DFT results

Formula; Symmetry; Theory; EFG tensor eigenvalue V_zz for Sc [×10²¹ V/m²]; (V_xx − V_yy)/V_zz at the Sc site; abs(C_Q) for Sc [MHz]; Highest Sc NQR frequency [MHz]; EFG tensor eigenvalue V_zz for Co [×10²¹ V/m²]; (V_xx − V_yy)/V_zz at the Co site
Co6ScGe6; P-62m, no. 189; r²SCAN; -2.01; 0.01; 10.7; 2.30; 1.38; 0.32